Calculated properties

When orthorhombic B₄LuNi [Pbam, #55] is calculated with DFT (r2SCAN), the bare conduction-electron plasma energy Ep is 3.39 eV, the smallest principal value of unscreened ħω_p is 2.35 eV, the energy of the lowest-lying plasmon is 20.48 eV, the solar-weighted absorptance of an optically thick sample is 51 %, the visible light transmittance of a 10 nm film is 38 % and the hyperbolic window width is 0.00 eV.
When tetragonal Ca₂Ge₄RhZn₃ [P4̄m2, #115] is calculated with DFT (r2SCAN), the bare conduction-electron plasma energy Ep is 5.08 eV, the smallest principal value of unscreened ħω_p is 3.75 eV, the energy of the lowest-lying plasmon is 14.57 eV, the plasmonic figure of merit −ε′/ε″ at 633 nm is 0.17, the solar-weighted absorptance of an optically thick sample is 36 % and the visible light transmittance of a 10 nm film is 32 %.